Within HSE06, strontium zirconium selenide [Pnma] is found to have a formation energy per atom of -1.81 eV atom⁻¹. The (001) surface of SrV2O6 [C2/c] (5.6 Å film) was studied in PBEsol, where its ionization potential (IP) equals 8.04 eV. Within r²SCAN+D3(BJ), antifluorite dimagnesium carbide is found to have an electron band mass of 0.27 m_e. MnCrAs [P4/nmm] was studied in PBEsol, where its lattice parameter a equals 3.590 angstrom and its lattice parameter c equals 6.057 angstrom. The (010) surface of Pb4SnS3Se2 [Cm] (8.4 Å film) was studied in vdW-DF-cx, where its electron affinity equals 3.35 eV. The (11-20) face of FeTaB4 [P6/mmm] (6.2 Å thick film) was studied in PBEsol, where its D(E) averaged from about 0.2 eV below to about 0.2 eV above E_F equals 0.533 states/eV per atom, its spin polarization around the Fermi energy equals -21.15 % and its max. atomic spin moment m_s equals 0.911 μB. A thin (110)-oriented layer of CuAgLa2 (≈8-Å-thick layer) was studied in HSE06, where its computed bandgap equals 0.00 eV. InCu2SeS2 [Cc] was studied in HSE06, where its D(E) averaged from about 0.4 eV below to about 0.4 eV above E_F equals 0.384 states/eV per atom.